{"compound": "Be4IrAl", "space_group": "F-43m", "method": "HSE", "median of the optical transition energies [eV]": 4.667}